dried non-crystalline SiO2 featuring exposed, strained Si sites and free OH groups at an areal density of 1.4 nm⁻², reaction Ru(tmm)(CO)3 → Ru(tmm)(CO)2* + CO (Ru(tmm)(CO)3 = tricarbonyl(trimethylenemethane)ruthenium), lateral cell area: 1.45 nm² | r²SCAN+rVV10 (remark: one patch of a glass that a learned potential made; the slab has a lower form) | q_Bader of the reacting O atom at the transition state -1.65 e | q_Bader of the reacting Ru atom at the transition state 0.87 e | q_Bader of the reacting C atom at the transition state 1.14 e
a-TiO2 slab with 4.1 surface OH per nm², reaction O-H* + MoOF4 → O-MoOF3* + HF, lateral cell area: 1.46 nm² | r²SCAN+rVV10 (remark: one patch of a glass that a learned potential made) | q_Bader of the reacting O atom at the transition state -1.14 e | q_Bader of the reacting H atom at the transition state 0.67 e | q_Bader of the reacting Mo atom at the transition state 2.94 e | q_Bader of the reacting F atom at the transition state -0.73 e
amorphous HfO2 with 6.7 OH per nm², reaction O-[C5H13O2Si]* + Hf(MeCp)2Me(OMe) → O-Hf(MeCp)2(OMe)* + [C5H13O2Si]Me* (Hf(MeCp)2Me(OMe) = methoxo(methyl)bis(methylcyclopentadienyl)hafnium) at a full inhibitor layer of trimethoxy(propyl)silane (bound by Si(nPr)(OMe)3 + H* → SiC5H13O2* + CH4O; 2.5 per nm²), less one molecule per cell,, 1.19 nm² cell | r²SCAN+rVV10 (remark: a spectator ligand has slipped on or left its metal; an unconfirmed saddle; one patch of a glass that a learned potential made) | q_Bader of the reacting O atom at the transition state -1.50 e | q_Bader of the reacting Si atom at the transition state 3.15 e | q_Bader of the reacting Hf atom at the transition state 2.44 e | q_Bader of the reacting C atom at the transition state -0.51 e
bare amorphous Al2O3 surface, reaction SiMe3(NMe2) → SiMe3* + NMe2* (SiMe3(NMe2) = (dimethylamino)trimethylsilane), lateral cell area: 1.11 nm² | r²SCAN+rVV10 (remark: one patch of a glass that a learned potential made) | q_Bader of the reacting O atom at the transition state -1.70 e | q_Bader of the reacting Al atom at the transition state 2.56 e | q_Bader of the reacting Si atom at the transition state 2.99 e | q_Bader of the reacting N atom at the transition state -1.51 e
a-Si3N4 with 4.3 NH2/nm² and 4.3 NH/nm², reaction [CH3O3S]* + Ru(tmm)(CO)3 → [CH3O3S]Ru(tmm)(CO)2* + CO (Ru(tmm)(CO)3 = tricarbonyl(trimethylenemethane)ruthenium) at a full inhibitor layer of methanesulfonic acid (bound by MeSO3H + NH2* → CH3SO3* + NH3; 3.4 per nm²), less one molecule per cell,, lateral cell area: 1.16 nm² | r²SCAN+rVV10 (remark: an unconfirmed saddle; one patch of a glass that a learned potential made; the slab has a lower form) | q_Bader of the reacting O atom at the transition state -1.40 e | q_Bader of the reacting Ru atom at the transition state 0.89 e | q_Bader of the reacting C atom at the transition state 1.13 e
hydroxylated monoclinic ZrO2(-111), with 4.5 bridging OH per nm², reaction O-H* + Ru(EtCp)2 → O-Ru(EtCp)* + EtCpH (Ru(EtCp)2 = bis(ethylcyclopentadienyl)ruthenium) at a full inhibitor layer of aniline (bound by aniline + OH* → C6H6N* + H2O; 2.3 per nm²), less one molecule per cell,, 1.33 nm² cell | r²SCAN+rVV10 (remark: an unconfirmed saddle) | q_Bader of the reacting O atom at the transition state -1.19 e | q_Bader of the reacting H atom at the transition state 0.40 e | q_Bader of the reacting Ru atom at the transition state 0.87 e | q_Bader of the reacting C atom at the transition state -0.29 e